DFT results

With LAK, we obtain for hexagonal VCrIr3Ni3 (space group #187) (remark: doubtful) a net magnetic moment of 0.5 μB/atom.

Calculations on trigonal ReFePt (space group #156) with GGA-PBEsol (remark: not the ground state) yield a net magnetic moment of 0.4 μB/atom.